Task: estimate the r²SCAN result for an O atom (bonded to 1 In, 1 Ga and 2 Zn; 2.85 Å from the defect) at interstitial H (charge -1; as H on metal; nearest metals Zn at 1.8 Å, In at 1.8 Å, Zn at 3.0 Å, Ga at 3.0 Å and In at 3.0 Å) in amorphous In-Ga-Zn-O (In:Ga:Zn = 2:1:2) (remark: not checked against measurements; a learned potential made the glass; usually not the lowest form at this charge; includes a lasting rearrangement of the glass; without the cell's charged background, about 0.2 eV higher per unit of positive charge; with the core hole its sign may differ).
Answer: initial-state contribution to the O 1s binding energy shift from the average over O atoms in the defect-free film -0.07 eV and O 1s BE shift (initial state only, same atom, defective minus pristine) -0.09 eV

Q: What does r²SCAN give for an O atom (bonded to 1 In, 2 Ga and 1 Zn; 3.83 Å from the defect) at an O vacancy holding one H (charge -1; as H on metal; the missing O was bonded to 1 Ga and 3 Zn; nearest metals Ga at 1.6 Å, Zn at 1.6 Å, Ga at 2.0 Å, Ga at 3.2 Å and Ga at 3.3 Å) in amorphous In-Ga-Zn-O (In:Ga:Zn = 1:3:2) (remark: not checked against measurements; a learned potential made the glass; it may ionize in a larger cell; metals trap two of the electrons, and in HSE06 such forms are almost never as stable as charge +1; without the cell's charged background, about 0.2 eV higher per unit of positive charge; with the core hole its sign may differ)?
A: The initial-state contribution to the O 1s binding energy shift from the average over O atoms in the defect-free film is 0.02 eV and the O 1s BE shift (initial state only, same atom, defective minus pristine) is 0.01 eV.

Task: estimate the r²SCAN result for an O atom (bonded to 1 In, 1 Ga and 2 Zn; to 2 In and 2 Zn without the defect; 2.28 Å from the defect) at an O vacancy holding one H (charge -1; as H on metal; the missing O was bonded to 2 Ga and 1 Zn; nearest metals Zn at 1.5 Å, Ga at 1.7 Å, Ga at 2.1 Å, In at 3.3 Å and In at 3.8 Å) in InGaZnO₄ (amorphous, low density, 5.24 g/cm³) (remark: not checked against measurements; a learned potential made the glass; metals trap two of the electrons, and in HSE06 such forms are almost never as stable as charge +1; without the cell's charged background, about 0.2 eV higher per unit of positive charge; with the core hole its sign may differ).
Answer: initial-state contribution to the O 1s binding energy shift from the average over O atoms in the defect-free film -0.06 eV and O 1s BE shift (initial state only, same atom, defective minus pristine) 0.31 eV

Q: What does r²SCAN give for an O atom (bonded to 1 In, 1 Ga and 1 Zn; 2.85 Å from the defect) at an O vacancy holding two H (charge +2; as one H on metal and a hydroxyl; the missing O was bonded to 1 In and 3 Zn; nearest metals In at 2.0 Å, Zn at 2.1 Å, Zn at 2.3 Å, Zn at 2.8 Å and Zn at 3.1 Å) in amorphous In-Ga-Zn oxide (In:Ga:Zn = 3:1:1) (remark: not checked against measurements; a learned potential made the glass; without the cell's charged background, about 0.2 eV higher per unit of positive charge; with the core hole its sign may differ)?
A: The initial-state contribution to the O 1s binding energy shift from the average over O atoms in the defect-free film is 0.36 eV and the O 1s BE shift (initial state only, same atom, defective minus pristine) is 0.14 eV.

Task: estimate the r²SCAN result for an O atom (bonded to 2 In and 2 Zn; 3.07 Å from the defect) at interstitial H (charge -1; as a hydroxyl; nearest metals Zn at 2.6 Å, In at 2.7 Å, In at 2.8 Å, Zn at 2.9 Å and Zn at 2.9 Å) in amorphous indium zinc oxide with an atomic In:Zn ratio of 1:3 (remark: not checked against measurements; a learned potential made the glass; it may ionize in a larger cell; metals trap two of the electrons, and in HSE06 such forms are almost never as stable as charge +1; without the cell's charged background, about 0.2 eV higher per unit of positive charge; with the core hole its sign may differ).
Answer: initial-state contribution to the O 1s binding energy shift from the average over O atoms in the defect-free film 0.17 eV and O 1s BE shift (initial state only, same atom, defective minus pristine) 0.00 eV

Task: estimate the r²SCAN result for an O atom (bonded to 1 In, 1 Ga and 2 Zn; 3.14 Å from the defect) at interstitial H (charge -1; as H on metal; nearest metals Ga at 1.6 Å, Ga at 2.0 Å, Zn at 2.6 Å, Zn at 3.1 Å and In at 3.3 Å) in amorphous In-Ga-Zn-O (In:Ga:Zn = 2:1:3) (remark: not checked against measurements; a learned potential made the glass; usually not the lowest form at this charge; without the cell's charged background, about 0.2 eV higher per unit of positive charge; with the core hole its sign may differ).
Answer: initial-state contribution to the O 1s binding energy shift from the average over O atoms in the defect-free film 0.18 eV and O 1s BE shift (initial state only, same atom, defective minus pristine) 0.06 eV

Q: What does r²SCAN give for an O atom (bonded to 3 In and 1 Ga; 2.88 Å from the defect) at an O vacancy holding two H (charge 0; as two H on metals; the missing O was bonded to 2 In and 2 Ga; nearest metals Ga at 2.1 Å, In at 2.1 Å, Ga at 2.2 Å, In at 2.5 Å and Ga at 3.3 Å) in amorphous indium gallium oxide with an atomic In:Ga ratio of 3:1 (remark: not checked against measurements; a learned potential made the glass; with the core hole its sign may differ)?
A: The initial-state contribution to the O 1s binding energy shift from the average over O atoms in the defect-free film is -0.32 eV and the O 1s BE shift (initial state only, same atom, defective minus pristine) is 0.02 eV.

Q: What does r²SCAN give for an O atom (bonded to 2 Ga and 1 Zn; 3.08 Å from the defect) at an O vacancy holding one H (charge -1; as H on metal; the missing O was bonded to 1 In, 2 Ga and 1 Zn; nearest metals Ga at 1.7 Å, Ga at 1.7 Å, Zn at 1.9 Å, In at 2.6 Å and Ga at 3.2 Å) in amorphous In-Ga-Zn oxide (In:Ga:Zn = 1:3:6) (remark: not checked against measurements; a learned potential made the glass; metals trap two of the electrons, and in HSE06 such forms are almost never as stable as charge +1; without the cell's charged background, about 0.2 eV higher per unit of positive charge; with the core hole its sign may differ)?
A: The initial-state contribution to the O 1s binding energy shift from the average over O atoms in the defect-free film is -0.31 eV and the O 1s BE shift (initial state only, same atom, defective minus pristine) is -0.23 eV.

Q: What does r²SCAN give for an O atom (bonded to 3 Ga; to 4 Ga without the defect; 3.96 Å from the defect) at an O vacancy holding one H (charge -1; as H on metal; the missing O was bonded to 3 Ga; nearest metals Ga at 1.1 Å, Ga at 1.6 Å, Ga at 2.5 Å, Ga at 3.1 Å and Ga at 3.4 Å) in amorphous-phase Ga₂O₃ (remark: not checked against measurements; a learned potential made the glass; metals trap two of the electrons, and in HSE06 such forms are almost never as stable as charge +1; without the cell's charged background, about 0.2 eV higher per unit of positive charge; with the core hole its sign may differ)?
A: The initial-state contribution to the O 1s binding energy shift from the average over O atoms in the defect-free film is -0.58 eV and the O 1s BE shift (initial state only, same atom, defective minus pristine) is -0.15 eV.

Q: What does r²SCAN give for an O atom (of a hydroxyl; neighbours Ga at 1.85 Å (which has 4 O), In at 2.16 Å (4 O); H at 1.007 Å; 1.01 Å from the defect) at an O vacancy holding two H (charge +2; as one H on metal and a hydroxyl; the missing O was bonded to 2 In, 1 Ga and 1 Zn; nearest metals In at 1.6 Å, Ga at 2.4 Å, In at 2.5 Å, Zn at 2.8 Å and In at 3.7 Å) in amorphous In-Ga-Zn-O (In:Ga:Zn = 4:1:1) (remark: not checked against measurements; a learned potential made the glass; without the cell's charged background, about 0.2 eV higher per unit of positive charge; with the core hole its sign may differ)?
A: The initial-state contribution to the O 1s binding energy shift from the average over O atoms in the defect-free film is 0.57 eV and the O 1s BE shift (initial state only, same atom, defective minus pristine) is 0.98 eV.

Q: What does r²SCAN give for an O atom (bonded to 3 In and 1 Zn; 3.78 Å from the defect) at interstitial H (charge -1; as a hydroxyl; nearest metals Zn at 2.4 Å, Zn at 2.5 Å, In at 2.5 Å, In at 2.6 Å and In at 2.7 Å) in amorphous indium zinc oxide with an atomic In:Zn ratio of 1:1 (remark: not checked against measurements; a learned potential made the glass; it may ionize in a larger cell; metals trap two of the electrons, and in HSE06 such forms are almost never as stable as charge +1; includes a lasting rearrangement of the glass; without the cell's charged background, about 0.2 eV higher per unit of positive charge; with the core hole its sign may differ)?
A: The initial-state contribution to the O 1s binding energy shift from the average over O atoms in the defect-free film is -0.09 eV and the O 1s BE shift (initial state only, same atom, defective minus pristine) is -0.01 eV.

Task: estimate the r²SCAN result for an O atom (bonded to 2 In and 1 Ga; 3.08 Å from the defect) at an O vacancy (charge +2; the missing O was bonded to 1 In and 2 Ga; nearest metals In at 1.8 Å, Ga at 1.9 Å, Ga at 2.2 Å, Ga at 3.5 Å and Zn at 3.7 Å) in amorphous In-Ga-Zn oxide (In:Ga:Zn = 1:2:1) (remark: not checked against measurements; a learned potential made the glass; includes a lasting rearrangement of the glass; without the cell's charged background, about 0.2 eV higher per unit of positive charge; with the core hole its sign may differ).
Answer: initial-state contribution to the O 1s binding energy shift from the average over O atoms in the defect-free film -0.38 eV and O 1s BE shift (initial state only, same atom, defective minus pristine) -0.26 eV